DFT results

* the gas-phase dissociative ionization e⁻ + MoO2(NMe2) → MoO2 + NMe2⁺ + 2 e⁻: B2GP-PLYP-D3(BJ)//ωB97X-D3(BJ) (remark: not checked against measurements; a ground state's spin is unsure; the ion is taken intact, though it has a lower isomer) 0 K thermochemical limit for the reaction 12.82 eV
* W at the Σ11 (113)[1-10] symmetric tilt grain boundary in bcc Mo, one solute atom per 0.99 nm²: PBEsol (remark: the same calculation in r2SCAN missed its lab check) energy change on moving the solute from a substitutional site in bulk Mo to the most stable segregation site 0.01 eV
* Hf0.5Zr0.5O2 in the tetragonal P42/nmc structure with Gd replacing 3.12% of the cations and F replacing 1.56% of the anions, fully relaxed, single Zr16Hf15GdO63F SQS: r²SCAN+rVV10 average QTAIM atomic charge of Gd 2.23 e, average QTAIM atomic charge of Hf 2.74 e, average QTAIM atomic charge of Zr 2.70 e, average QTAIM atomic charge of O -1.36 e, average QTAIM atomic charge of F -0.82 e
* amorphous SiO2 surface bearing 4.1 OH per square nanometer, etch step (*O)2SiF2 + H2(g) → (*O)SiHF2 + *OH (H2 breaking the Si-O back bond; once the site has reacted with 1 HF), reacting Si: initial d(Si-F) = 1.57, 1.58 Å, d(Si-O) = 1.60, 1.61 Å, 1.61 Å bond broken, 1.45 nm² supercell: RPBE//r²SCAN+rVV10 (remark: r2SCAN+rVV10 missed its lab check on barriers; one patch of a glass that a learned potential made; one site of one small amorphous model; the surface is metastable, as it has a lower form) energy barrier from the adsorbed reactants to the transition state 2.48 eV, transition-state energy relative to the separated reactants 2.49 eV, reverse barrier height 1.80 eV
* Pt (space group Fm-3m), free-standing 1.13 nm thick (111) film, 5 atomic layers, 300 K, current along [10-1]: PBEsol (remark: not checked against measurements) ballistic conductance per unit width G/W 28.8 G₀/nm, area-normalized ballistic conductance 1.97 ×10¹⁵ S/m², per-area ballistic conductance ratio (G/A)/(G/A)_bulk 0.922, electrical conductivity normalized to the bulk value for the same constant relaxation time 0.699
* elementary step CCH2CH2CCCHCHC* → CCH2CH2C* + CCHCHC* on Ir(111) at an O precoverage of 5.8 nm⁻², slab cell with a surface area of 1.03 nm²: r²SCAN+rVV10//rev-vdW-DF2 (remark: not checked against measurements; the layer rearranges into a higher form than its reference, and a lower one may exist) reaction energy E_rxn, non-interacting separate adsorbates -0.27 eV
* MoH2* → MoH* + H* on the Mo/N-terminated β-Mo2N(001) surface: r²SCAN+rVV10//rev-vdW-DF2 (remark: the same calculation in rev-vdW-DF2 missed its lab check) forward barrier Ea,fwd, referenced to the adsorbed reactant 0.78 eV
* Ti-doped monoclinic ZrO2 (P21/c) with 37.5% of cation sites substituted, fully relaxed, single Zr20Ti12O64 SQS: r²SCAN+rVV10 β 99.1 degrees, unit-cell volume per cation site 33.10 Å^3
* wurtzite AlN (space group P63mc), O on N's site next to Y on Al's site, in its lowest form at each charge: HSE06 (remark: not checked against measurements) ΔE^f (q = +1, EF = Ev, hydrostatic, ΔV/V0 = -1.5%) 216 meV, ΔE^f (q = +1, EF = Ev, hydrostatic, ΔV/V0 = +1.5%) -210 meV, E_form(ε_biax = -2%) − E_form(ε_biax = 0), (001) plane, q = +1, EF = EV 364 meV, E_form(ε_biax = +2%) − E_form(ε_biax = 0), (001) plane, q = +1, EF = EV -378 meV, strain-induced shift in formation energy for the lowest-energy defect orientation, uniaxial stress along [100], -1% strain, q = +1, EF = E_VBM 29 meV, strain-induced shift in formation energy for the lowest-energy defect orientation, uniaxial stress along [100], +1% strain, q = +1, EF = E_VBM -81 meV
* 4H-SiC(0001) surface with each topmost Si atom terminated by one F atom, etch step (*C)3SiF + H(g) → (*C)2SiHF + *C• (H• breaking the Si-C back bond, from the Si side), A_cell = 0.98 nm²: transition-state theory on RPBE//r²SCAN+rVV10 (remark: r2SCAN+rVV10 missed its lab check on barriers; a higher saddle may lie on the way; a lower path may exist; on the hexagonally stacked one of this polytype's two terraces; semilocal DFT tends to lower or remove radicals' barriers) log base 10 of the number of barrier crossings per second per open site from the gas at 25 °C and 1 Torr -16.6, log base 10 of the number of barrier crossings per second per open site from the gas at 250 °C and 1 Torr -7.4, log base 10 of the number of barrier crossings per second per open site from the gas at 600 °C and 1 Torr -2.5
* monolayer NbOCl2 in the NbOI2 structure, at +4% strain along the metal-oxygen chain axis with the other axis held, uniform polarization reversal at fixed lattice: LDA (remark: not checked against measurements) switching barrier 110.24 meV per 8-atom cell
* polar orthorhombic (Pca21) HfO2 with Cd on 6.25% of the cation sites and compensating vacancies on 3.12% of the O sites, stress-free, one quasi-random Hf30Cd2O62 cell, single domain, axis 1 the long one and 3 along the polarization as counted from fluorite: r²SCAN+rVV10 (remark: not checked against measurements) elastic tensor component C44 86 GPa, elastic tensor component C55 84 GPa, elastic tensor component C66 118 GPa
* adsorbed Mo monomer on compressively strained Cu(111) (3%, biaxial): r²SCAN+rVV10 nearest Cu neighbor distance in the transition-state geometry of the most favorable hop 2.54 Å, elevation above the unadsorbed surface's outermost atom at the activated state of the easiest hop 2.09 Å, net Bader charge at the saddle point of the lowest-energy hopping path 0.44 e, magnitude of the adatom's Hirshfeld magnetic moment (spin only) at the easiest hop's transition state 4.26 μ_B
* surface reaction SiF2N(CH3)2(a) → N(CH3)2(a) + SiF2(a) over Ni-terminated Ni2Si(100) (δ phase, axes b < a < c): harmonic transition-state theory on r²SCAN+rVV10//rev-vdW-DF2 (remark: the same calculation in rev-vdW-DF2 missed its lab check on barriers) log10 of the forward rate coefficient in s⁻¹ at 200 °C -0.7, log10 of the forward rate coefficient in s⁻¹ at 300 °C 1.8, log10 of the forward rate coefficient in s⁻¹ at 400 °C 3.6
* aqueous reaction SiF3-N(SiH3)2 + HF + CH3COOH (Si–N cleavage, silicon nitride cluster model), microsolvated by 3 additional H2O, c(preassociated etchant) = 1 mol/L, associative path: ωB97M-V/C-PCM//B3LYP-D4 (remark: this method missed its lab check) Gibbs free energy of the reactant complex relative to the separated reactants at 25 °C 36.9 kJ mol⁻¹, activation free energy ΔG‡ from the isolated reactants to TS1 at 25 °C (H transfer with formation of the Si-F bond) 40.1 kJ mol⁻¹, G(first intermediate, adduct) − G(separated reactants) at 25 °C 14.5 kJ mol⁻¹, Gibbs free energy change from the isolated reactants to the second transition state (hydrogen transfer) at 25 °C 38.0 kJ mol⁻¹, relative Gibbs energy of the adduct INT2 (25 °C, separated reactants as zero) 8.9 kJ mol⁻¹, Gibbs energy ΔG of transition state 3 (silicon–oxygen bond formation) at 25 °C with respect to the reactants at infinite separation 17.2 kJ mol⁻¹
* AlH* → Al* + H* on Rh(111): rev-vdW-DF2 (remark: this method missed its lab check; an earlier saddle may be higher) forward barrier Ea,fwd, referenced to the adsorbed reactant 0.11 eV